{"formula": "ZnSnO3 with an amorphous structure", "case": "reaction Zn-O + NH3 → Zn-NH2 + H-O of one molecule with one Zn-O bond, at the transition state, for one typical 1.91 Å Zn–O bond, with the attacked Zn bonded to 4 O and the leaving O to 2 Zn and 1 Sn at 103° and 117° to the bond", "xc": "r2SCAN+rVV10", "remark": "a learned potential made the glass; other bonds change too", "net charge on the attacked Zn by Bader partitioning [e]": 1.27, "Bader charge on the leaving O atom [e]": -1.27, "Bader charge q of the N from the incoming molecule [e]": -1.40, "AIM charge on the hydrogen atom being transferred [e]": 0.57}
{"formula": "InGaZnO4 with an amorphous structure", "case": "reaction Zn-O + HCl → Zn-Cl + H-O of one molecule with one Zn-O bond, at one 2.05 Å bond picked for a low transition state, with the attacked Zn bonded to 4 O, and the leaving O to 2 Ga and 2 Zn at angles of 99°, 113° and 126° to the bond, before the molecule comes", "xc": "r2SCAN+rVV10", "remark": "a learned potential made the glass", "net charge on the attacked Zn by Bader partitioning [e]": 1.31, "Bader charge on the leaving O atom [e]": -1.29}
{"formula": "Zn2SiO4 with an amorphous structure", "case": "reaction Zn-O + HCl → Zn-Cl + H-O of one molecule with one Zn-O bond, at a 1.95 Å Zn–O bond taken as representative, attacked Zn coordinated to 4 O, leaving O to 1 Si and 2 Zn at angles of 109° and 135° to the bond, FS", "xc": "r2SCAN+rVV10", "remark": "a learned potential made the glass; other bonds change too; the molecule falls apart with no barrier", "net charge on the attacked Zn by Bader partitioning [e]": 1.31, "Bader charge on the leaving O atom [e]": -1.47, "Bader charge q of the Cl from the incoming molecule [e]": -0.61, "AIM charge on the hydrogen atom being transferred [e]": 0.65}